Formula & Space group & System & Functional & Surface energy [J/m2] \\
\hline
hexagonal S3 Sb1 Sc4 & P6$_{3}$/mmc & (20$\bar{2}$3) facet & r2SCAN+rVV10 & 1.14 \\